We ran GGA-PBEsol on neutral antisite indium on the aluminum sublattice (InAl) (site 2 of 2) in InAl3O6 in R-3, No. 148 (30-atom supercell) and found that its mean radial displacement of the defect's first coordination shell (positive outward) is 0.166 Å and its maximum change in position of a host atom is 0.270 Å.